{"formula": "second activated complex formed as HF splits the silicon–oxygen bond of Si(OH)2F-OSi(OH)3 (a cluster mimicking SiO2) in aqueous solution", "case": "3 further explicit waters, etchant at 1 mol/L, associative path; at this point: H transfer", "xc": "ωB97M-V/SMD//B3LYP-D4", "Si-O Wiberg bond order (bond to the leaving group)": 0.45, "intrinsic atomic orbital charge on the central Si [e]": 1.97, "intrinsic atomic orbital charge on the leaving O [e]": -0.93}
{"formula": "second intermediate in the aqueous cleavage of the Si-O bond of SiF2-O in the ring SiF2O(SiH2O)2 (a cluster model of strained SiO2) by HF with H3O⁺", "case": "3 further explicit waters, etchant at 1 mol/L, its parts already together, associative path; at this point: adduct", "xc": "ωB97M-V/SMD//B3LYP-D4", "Si-O Wiberg bond order (bond to the leaving group)": 0.33, "intrinsic atomic orbital charge on the central Si [e]": 2.04, "intrinsic atomic orbital charge on the leaving O [e]": -0.85}
{"formula": "the intermediate in the aqueous cleavage of the Si-O bond of Si(OH)3-OSi(OH)3 (a cluster model of SiO2) by F⁻", "case": "3 further explicit waters, etchant at 1 mol/L, associative path; at this point: adduct", "xc": "ωB97M-V/SMD//B3LYP-D4", "Si-O Wiberg bond order (bond to the leaving group)": 0.53, "intrinsic atomic orbital charge on the central Si [e]": 1.91, "intrinsic atomic orbital charge on the leaving O [e]": -1.03, "Si-F Wiberg bond order (new bond)": 0.48}
{"formula": "Si(OSiH3)2F-OSiH3 (SiO2 cluster model) + HF + H3O⁺ at TS1 of aqueous Si-O bond cleavage", "case": "3 further explicit waters, etchant at 1 mol/L, its parts already together, associative path; at this point: Si-F forms and H transfer", "xc": "ωB97M-V/SMD//B3LYP-D4", "Si-O Wiberg bond order (bond to the leaving group)": 0.75, "intrinsic atomic orbital charge on the central Si [e]": 1.95, "intrinsic atomic orbital charge on the leaving O [e]": -1.00, "Si-F Wiberg bond order (forming bond)": 0.22}
{"formula": "intermediate in the aqueous cleavage of the Si-O bond of Si(OH)2-O in the ring Si(OH)2O(SiH2O)2 (a cluster model of strained SiO2) by HF", "case": "3 further explicit waters, etchant at 1 mol/L, associative path; at this point: adduct", "xc": "ωB97M-V/SMD//B3LYP-D4", "Si-O Wiberg bond order (bond to the leaving group)": 0.50, "intrinsic atomic orbital charge on the central Si [e]": 1.91, "intrinsic atomic orbital charge on the leaving O [e]": -1.00, "Si-F Wiberg bond order (new bond)": 0.48}
{"formula": "the second transition state in the aqueous cleavage of the Si-O bond of Si(OH)3-OH by HF2⁻", "case": "3 further explicit waters, etchant at 1 mol/L, associative path; at this point: 2 H transfers", "xc": "ωB97M-V/SMD//B3LYP-D4", "Si-O Wiberg bond order (bond to the leaving group)": 0.50, "intrinsic atomic orbital charge on the central Si [e]": 1.91, "intrinsic atomic orbital charge on the leaving O [e]": -0.83}
{"formula": "the first intermediate in the aqueous cleavage of the Si-O bond of SiF3-OH by water", "case": "3 further explicit waters, in pure water, associative path; at this point: adduct", "xc": "ωB97M-V/SMD//B3LYP-D4", "Si-O Wiberg bond order (bond to the leaving group)": 0.73, "intrinsic atomic orbital charge on the central Si [e]": 2.03, "intrinsic atomic orbital charge on the leaving O [e]": -0.92}
{"formula": "the third intermediate in the aqueous cleavage of the Si-O bond of SiF3-OGe(OH)3 (a cluster model of SiGe's oxide) by acid hydrolysis with H3O⁺", "case": "3 further explicit waters, etchant at 1 mol/L, associative path; at this point: adduct", "xc": "ωB97M-V/SMD//B3LYP-D4", "Si-O Wiberg bond order (bond to the leaving group)": 0.44, "intrinsic atomic orbital charge on the central Si [e]": 2.04, "intrinsic atomic orbital charge on the leaving O [e]": -0.83}
{"formula": "the third intermediate in the aqueous cleavage of the Si-O bond of Si(OH)F2-OH by acid hydrolysis with H3O⁺", "case": "3 further explicit waters, etchant at 1 mol/L, associative path; at this point: adduct", "xc": "ωB97M-V/SMD//B3LYP-D4", "Si-O Wiberg bond order (bond to the leaving group)": 0.39, "intrinsic atomic orbital charge on the central Si [e]": 2.00, "intrinsic atomic orbital charge on the leaving O [e]": -0.69}
{"formula": "third transition state in the aqueous cleavage of the Si-O bond of Si(NHSiH3)(OSiH3)(OH)-OSiH3 (a cluster model of silicon oxynitride) by water", "case": "3 further explicit waters, in pure water, associative path; at this point: H transfer", "xc": "ωB97M-V/SMD//B3LYP-D4", "Si-O Wiberg bond order (bond to the leaving group)": 0.42, "intrinsic atomic orbital charge on the central Si [e]": 1.82, "intrinsic atomic orbital charge on the leaving O [e]": -0.91}
{"formula": "second transition state in the aqueous cleavage of the Si-O bond of Si(C3H7)(OH)2-OSiH3 (a cluster model of a low-k film or a silane's monolayer) by HF2⁻", "case": "3 further explicit waters, etchant at 1 mol/L, associative path; at this point: Si-O breaks and H transfer", "xc": "ωB97M-V/SMD//B3LYP-D4", "Si-O Wiberg bond order (bond to the leaving group)": 0.20, "intrinsic atomic orbital charge on the central Si [e]": 1.84, "intrinsic atomic orbital charge on the leaving O [e]": -0.91}
{"formula": "second transition state for Si–O bond cleavage by aqueous F⁻ in the SiO2 cluster model Si(OSiH3)2F-OSiH3", "case": "3 further explicit waters, etchant at 1 mol/L, associative path; at this point: Si-O forms", "xc": "ωB97M-V/SMD//B3LYP-D4", "Si-O Wiberg bond order (bond to the leaving group)": 0.64, "intrinsic atomic orbital charge on the central Si [e]": 1.92, "intrinsic atomic orbital charge on the leaving O [e]": -1.03, "Si-O Wiberg bond order (forming bond)": 0.09}
{"formula": "second transition state in the aqueous cleavage of the Si-O bond of Si(CH3)3-OSiH3 (a cluster model of a low-k organosilicate) by HF", "case": "3 further explicit waters, etchant at 1 mol/L, associative path; at this point: Si-O breaks and 2 H transfers", "xc": "ωB97M-V/SMD//B3LYP-D4", "Si-O Wiberg bond order (bond to the leaving group)": 0.42, "intrinsic atomic orbital charge on the central Si [e]": 1.54, "intrinsic atomic orbital charge on the leaving O [e]": -1.00}
{"formula": "third intermediate in the aqueous cleavage of the Si-O bond of Si(OSiH3)2(OH)-OSiH3 (a cluster model of SiO2) by NH2O⁻", "case": "3 further explicit waters, etchant at 1 mol/L, associative path; at this point: adduct", "xc": "ωB97M-V/SMD//B3LYP-D4", "Si-O Wiberg bond order (bond to the leaving group)": 0.53, "intrinsic atomic orbital charge on the central Si [e]": 1.84, "intrinsic atomic orbital charge on the leaving O [e]": -1.02}
{"formula": "second transition state of H3PO4-aided water attack on the SiO2 model cluster SiF3-OSiH3 in aqueous solution (Si–O cleavage pathway)", "case": "3 further explicit waters, etchant at 1 mol/L, associative path; at this point: H transfer", "xc": "ωB97M-V/SMD//B3LYP-D4", "Si-O Wiberg bond order (bond to the leaving group)": 0.66, "intrinsic atomic orbital charge on the central Si [e]": 2.02, "intrinsic atomic orbital charge on the leaving O [e]": -1.00}
{"formula": "second intermediate in Si–O bond cleavage of Si(OSiH3)3-OSiH3 (SiO2 cluster model) by HF in water", "case": "3 further explicit waters, etchant at 1 mol/L, associative path; at this point: adduct", "xc": "ωB97M-V/SMD//B3LYP-D4", "Si-O Wiberg bond order (bond to the leaving group)": 0.35, "intrinsic atomic orbital charge on the central Si [e]": 1.91, "intrinsic atomic orbital charge on the leaving O [e]": -0.85, "Si-F Wiberg bond order (new bond)": 0.52}
{"formula": "the first transition state in the aqueous cleavage of the Si-O bond of SiH(OH)2-OSiH3 (a cluster model of hydrogen silsesquioxane) by HF", "case": "3 further explicit waters, etchant at 1 mol/L, associative path; at this point: Si-F forms and H transfer", "xc": "ωB97M-V/SMD//B3LYP-D4", "Si-O Wiberg bond order (bond to the leaving group)": 0.64, "intrinsic atomic orbital charge on the central Si [e]": 1.66, "intrinsic atomic orbital charge on the leaving O [e]": -1.04, "Si-F Wiberg bond order (forming bond)": 0.21}
{"formula": "second transition state in the aqueous cleavage of the Si-O bond of Si(NH2)2(OH)-OSiH3 (a cluster model of silicon oxynitride) by water", "case": "3 further explicit waters, in pure water, associative path; at this point: H transfer", "xc": "ωB97M-V/SMD//B3LYP-D4", "Si-O Wiberg bond order (bond to the leaving group)": 0.65, "intrinsic atomic orbital charge on the central Si [e]": 1.83, "intrinsic atomic orbital charge on the leaving O [e]": -1.03}
{"formula": "second intermediate in the aqueous cleavage of the Si-O bond of SiF3-OSi(OH)3 (a cluster model of SiO2) by water (helped by HF)", "case": "3 further explicit waters, etchant at 1 mol/L, associative path; at this point: adduct", "xc": "ωB97M-V/SMD//B3LYP-D4", "Si-O Wiberg bond order (bond to the leaving group)": 0.65, "intrinsic atomic orbital charge on the central Si [e]": 2.01, "intrinsic atomic orbital charge on the leaving O [e]": -1.02}
{"formula": "transition state in the aqueous cleavage of the Si-O bond of Si(CH3)2(OH)-OSi(OH)3 (a cluster model of a low-k organosilicate) by F⁻", "case": "3 further explicit waters, etchant at 1 mol/L, direct path with no adduct; at this point: Si-F forms and Si-O breaks", "xc": "ωB97M-V/SMD//B3LYP-D4", "Si-O Wiberg bond order (bond to the leaving group)": 0.49, "intrinsic atomic orbital charge on the central Si [e]": 1.70, "intrinsic atomic orbital charge on the leaving O [e]": -0.99, "Si-F Wiberg bond order (forming bond)": 0.47}
{"formula": "intermediate in the aqueous cleavage of the Si-O bond of Si(OH)3-OB(OH)2 (a cluster model of borosilicate glass) by acid hydrolysis with H3O⁺", "case": "3 further explicit waters, etchant at 1 mol/L, associative path; at this point: adduct", "xc": "ωB97M-V/SMD//B3LYP-D4", "Si-O Wiberg bond order (bond to the leaving group)": 0.32, "intrinsic atomic orbital charge on the central Si [e]": 1.91, "intrinsic atomic orbital charge on the leaving O [e]": -0.70}
{"formula": "the fourth transition state in the aqueous cleavage of the Si-O bond of Si(OH)3-OGa(OH)2(H2O) (a cluster model of a silicate of Ga) by HF with H3O⁺", "case": "3 further explicit waters, etchant at 1 mol/L, its parts already together, associative path; at this point: H transfer", "xc": "ωB97M-V/SMD//B3LYP-D4", "Si-O Wiberg bond order (bond to the leaving group)": 0.45, "intrinsic atomic orbital charge on the central Si [e]": 1.94, "intrinsic atomic orbital charge on the leaving O [e]": -0.83}
{"formula": "the second transition state in the aqueous cleavage of the Si-O bond of Si(OH)F2-OH by H3PO4", "case": "3 further explicit waters, etchant at 1 mol/L, associative path; at this point: H transfer", "xc": "ωB97M-V/SMD//B3LYP-D4", "Si-O Wiberg bond order (bond to the leaving group)": 0.69, "intrinsic atomic orbital charge on the central Si [e]": 1.99, "intrinsic atomic orbital charge on the leaving O [e]": -0.88}
{"formula": "third transition state in the aqueous cleavage of the Si-O bond of SiF3-OSi(CH3)3 (a cluster model of a silylated oxide or low-k film) by water", "case": "3 further explicit waters, in pure water, associative path; at this point: H transfer", "xc": "ωB97M-V/SMD//B3LYP-D4", "Si-O Wiberg bond order (bond to the leaving group)": 0.51, "intrinsic atomic orbital charge on the central Si [e]": 2.02, "intrinsic atomic orbital charge on the leaving O [e]": -0.91}